Calculated properties

| Formula | Case | Functional | Largest F-W-Si angle [degrees] |
|---|---|---|---|
| gaseous W(SiMe3)F5⁻ | doublet, anion of: pentafluoro(trimethylsilyl)tungsten | ωB97X-D3(BJ) | 154 |